According to HSE, Au substituting for Sn in Sr2SnO4 in P42/ncm (1 in 4) has an a-axis lattice constant of 5.816 Å, a lattice parameter c of 12.31 Å, a ⟨d_NN⟩ (dopant site, 6-fold coordination) of 2.078 Å and a per-atom volume change ΔV/V_0 of 0.323 %.
According to GGA-PBEsol, a neutral Au vacancy (site 1 of 3) in Ni3Au3InSn5 in P3m1 (36-atom cell, from the pure elements) has a formation energy E_f of 1.23 eV.
At the DD-RSH-CAM level, rhombohedral AlSe in R-3m shows a calculated band gap of 2.28 eV.
At the r²SCAN level, a Mg substitutional on In in rhombohedral InSnSb2 in R-3m (1 out of 7) shows an electronic DOS in a window of about ±0.4 eV centered on the Fermi energy of 0.503 states/eV per atom.
According to DFT-LDA, rhombohedral Al2S3 in R-3 has a calculated largest energy gap near the Fermi level of 2.116 eV and a calculated ε(lowest unoccupied) − ε(highest occupied) of 2.116 eV. Experimentally, Al2S3 (α, P61) has a band gap of 4.1 eV (300 K).
According to HSE, the (110) face of orthorhombic MnAu2Sn6 in Immm (film 11.1 angstroms in thickness) has a work function φ of 4.30 eV.
According to GGA-PBEsol, a W substitutional on Bi (site 2 of 2) in monoclinic BaBiO3 in C2/m (1 out of 6) has a ΔE_sub of -5.41 eV.
At the PBEsol+DMFT level, a slab cut parallel to the (0001) plane of CrCo3 (about 8 Å thick, with nickel in place of the outermost cobalt) shows a largest long-lived d-shell local moment in the paramagnetic state of 2.856 μ_B and a maximum instantaneous local moment of a d shell of 3.348 μ_B.
According to r2SCAN+SOC, the (010) face of double perovskite Sr2YSbO6 (film 8.8 angstroms in thickness) has a calculated smallest valence-to-conduction band gap at the same k-point of 2.917 eV.
According to GGA-PBEsol, a slab cut parallel to the (110) plane of MnFe2PdNi2 (thickness ≈ 7 Å, indices referred to the ordered cell, V substituted for the outermost Mn) (remark: doubtful) has a work function φ of 4.57 eV.
At the HSE level, neutral antisite Si on the Sn sublattice in tetragonal ordered Sn0.1Si0.9 in I-4 (supercell of 40 atoms) shows a calculated largest energy gap near the Fermi level of 1.157 eV and a calculated ε(lowest unoccupied) − ε(highest occupied) of 1.157 eV.
According to r2SCAN+SOC, neutral H at an interstitial site in hexagonal ZrCu2Sn in P6_3/mmc (supercell of 32 atoms) has an electronic DOS in a window of about ±0.4 eV centered on the Fermi energy of 0.337 states/eV per atom.
According to MACE-MPA-0 (machine-learned potential), the (010) face of orthorhombic CsOsNO3 in Pnma (film 3.6 angstroms in thickness) has a surface energy per unit area of 0.20 J/m².
According to HSE, Mn substituting for Zn (site 1 of 2) in Mg2CdZn2O5 in Imm2 (1 in 10) has a ΔE_sub of -0.68 eV.
At the HSE level, the (100) surface of Y5SnS4 in I4/m (13.3 Å film) (remark: doubtful: it includes the strain energy of another functional's geometry) shows a surface energy per unit area of 0.79 J/m².
At the PET-MAD-S 1.6 (machine-learned potential) level, orthorhombic PbN3Br in Pnma shows an incompressibility of 30 GPa.